{"compound": "LaCu3", "space_group": "Pnma, No. 62", "method": "r2SCAN", "energy of formation [eV/atom]": -0.14}
{"compound": "Sr2Ca3Bi4", "space_group": "P2_1/c, No. 14", "method": "r2SCAN+rVV10", "energy of formation [eV/atom]": -1.08}
{"compound": "L21 AgAuZn2", "method": "r2SCAN", "energy of formation [eV/atom]": -0.16}
{"compound": "BaY2Si3O10", "space_group": "P2_1/m, No. 11", "method": "r2SCAN", "energy of formation [eV/atom]": -3.44}